{"compound": "Ge3SnSi2N8", "space_group": "C2, No. 5", "method": "r²SCAN", "remark": "doubtful: it includes the strain energy of another functional's geometry", "enthalpy of mixing ΔH_mix from the C2 end members Ge3Si3N8 and Ge3Sn3N8 [meV/atom]": 17.59}